Computed values

Cu3NiSi4O12 [P2/m] | r²SCAN+U | K_0: 47 GPa
hexagonal Ga1 Ge1 Mn4 [P-6m2] | DFT (r2SCAN) | shear modulus μ: 50 GPa | Young's modulus of elasticity: 126 GPa
LiLa2YHfTiO9 [P-1], (11-1) surface | DFT (r2SCAN) | surface formation energy: 1.3 J/m2
trigonal C2 Zr7 [P3] | DFT (r2SCAN) | net magnetization: 0.0 μ_B/atom
tetragonal As2 Au5 Ti2 [I4/mmm] | r²SCAN+rVV10 | theoretical density: 12.54 g/cc | decomposition energy (negative if stable): 224 meV per atom | atomisation energy per atom: 4.15 eV/atom | DOS at the Fermi level: 0.42 per eV per atom
monoclinic Li4 O5 Zr1 [C2/m] | r²SCAN+rVV10 | theoretical density: 3.57 g/cc | decomposition energy (negative if stable): 22 meV per atom | atomisation energy per atom: 5.06 eV/atom
Sc3ZrO6 [P21/m], (30-1) surface | DFT (r2SCAN) | electron work function: 3.2 eV
YMo3O6 [Ia-3] | r²SCAN+U | shear modulus μ: 62 GPa | Young's modulus of elasticity: 167 GPa